{"compound": "aqueous redox couple [TeO2F4]²⁻/[TeOF4]²⁻, written as [TeO2F4]²⁻ + 2 H⁺ + 2 e⁻ ⇌ [TeOF4]²⁻ + H2O", "method": "LC-ωPBE-D3(BJ)/SMD//B3LYP-D4 with no outer waters", "remark": "the same calculation in ωB97M-V/SMD missed its lab check; the method's mean absolute error on like measurements is 0.44 V", "standard reduction potential vs SHE [V]": 1.09}
{"compound": "[TiF3(H2O)3]⁺/⁰ couple in water", "method": "PBE0-D3(BJ)/SMD//B3LYP-D4 with 12 explicit outer waters", "remark": "the method's mean absolute error on like measurements is 0.19 V", "standard reduction potential vs SHE [V]": 0.12}
{"compound": "the aqueous half-reaction [Ti(NH3)(H2O)6]⁴⁺ + e⁻ ⇌ [Ti(NH3)(H2O)5]³⁺ + H2O", "method": "PBE0-D3(BJ)/SMD//B3LYP-D4 with 12 explicit outer waters", "remark": "the method's mean absolute error on like measurements is 0.19 V", "standard reduction potential vs SHE [V]": 1.21}